{"formula": "Cu3MgCdIn3Si4S16", "sg": "P-4", "xc": "the study of doping limits (r2SCAN, against HSE06's band edges)", "n-type doping limit below the conduction band minimum [eV]": 1.11, "p-type pinning energy relative to the VBM [eV]": 0.94, "lesser of the p-type doping limit above E_V and the n-type doping limit below E_C [eV]": 0.94}
{"formula": "Ca₃GeTe₄", "sg": "R3m", "xc": "the study of doping limits (r2SCAN+rVV10, against HSE06's band edges)", "n-type doping limit below the conduction band minimum [eV]": 0.70}
{"formula": "silver magnesium vanadium oxide (AgMg₄V₃O₁₂)", "sg": "I-42d", "xc": "the study of doping limits (r2SCAN, against HSE06's band edges)", "n-type doping limit below the conduction band minimum [eV]": 2.01}
{"formula": "PtSbAs", "sg": "Pca21", "xc": "the study of doping limits (r2SCAN+rVV10, against HSE06's band edges)", "n-type doping limit below the conduction band minimum [eV]": -1.04}